Simulation summary

Q: What does HSE give for Nb₃Co₂Cu [P-3m1] (under uniaxial strain of -1% in the [11-20] direction)?
A: The D(E) averaged from about 0.2 eV below to about 0.2 eV above E_F is 0.580 states/eV per atom, the E(ε) − E(0) is 1.086 meV per atom and the tension-positive uniaxial stress is -2.399 GPa.